Calculated properties

crystal, symmetry, functional, remark, formation energy [eV per atom]
tetragonal Ru6Nb3TaCa2, I4mm, PBEsol, -, -0.2
orthorhombic MgCa2Te3, Immm, r2SCAN+D3(BJ), -, -1.6
tetragonal NbZr4N4, I4/m, PET-MAD-S 1.6 (machine-learned potential), -, -1.7
orthorhombic Sn2Sr3O7, Cmcm, HSE06, doubtful: it includes the strain energy of another functional's geometry, -2.4